First-principles data

Calculations on zinc blende GaSb (F4̄3m) with DFT (PBE) yield a ρ_calc of 5.300 g/cm^3, an avg. NN distance r_NN of 2.691 Å, a length of lattice vector a of 6.214 Å and an average nearest-neighbor distance at the 4-coordinate Sb site of 2.691 Å. As measured, it has a density of 5.614 g/cm³ (zincblende) and a = 6.09 Å (single crystal, 300 K).
Calculations on Cs₂LiBiCl₆ (P4/mmm) with DFT (PBEsol) yield a ρ_calc of 3.733 g/cm^3, an avg. NN distance r_NN of 2.812 Å, a length of lattice vector a of 5.346 Å, a c-axis length of 10.81 Å and an average nearest-neighbor distance at the 2-coordinate Cl site of 2.683 Å.
With DFT (PBE), we obtain for ZnTiCSe (R3m) a ρ_calc of 4.696 g/cm^3, an avg. NN distance r_NN of 2.076 Å, a length of lattice vector a of 3.683 Å, a c-axis length of 18.44 Å and an average nearest-neighbor distance at the 4-coordinate Se site of 2.552 Å.
Calculations on Ga2AlN2Sb (P3m1) with DFT (PBEsol) yield a ρ_calc of 5.577 g/cm^3, an avg. NN distance r_NN of 2.065 Å, a length of lattice vector a of 3.129 Å, a c-axis length of 22.21 Å and an average nearest-neighbor distance at the 4-coordinate Sb site of 3.034 Å.
With DFT (PBEsol), we obtain for InPt (Pm3̄m) a ρ_calc of 14.75 g/cm^3, an avg. NN distance r_NN of 2.830 Å, a length of lattice vector a of 3.268 Å and an average nearest-neighbor distance at the 8-coordinate Pt site of 2.830 Å.
Calculations on Co₃NiCu₃In (P6̄m2) with DFT (PBEsol) yield a ρ_calc of 9.394 g/cm^3, an avg. NN distance r_NN of 2.489 Å, a length of lattice vector a of 5.121 Å, a c-axis length of 4.210 Å and an average nearest-neighbor distance at the 12-coordinate In site of 2.588 Å.
With DFT (PBEsol), we obtain for Au (Im-3m) a ρ_calc of 19.20 g/cm^3, an avg. NN distance r_NN of 2.807 Å, a length of lattice vector a of 3.242 Å and an average nearest-neighbor distance at the 8-coordinate Au site of 2.807 Å. When Au (fc cubic, Fm-3m) is measured, the density is 19.3 g/cm³ (293 K).
Calculations on Pb2TiNbSe6 (P-3m1) with DFT (PBEsol) yield a ρ_calc of 7.151 g/cm^3, an avg. NN distance r_NN of 2.665 Å, a length of lattice vector a of 6.901 Å, a c-axis length of 5.793 Å and an average nearest-neighbor distance at the 12-coordinate Pb site of 3.465 Å.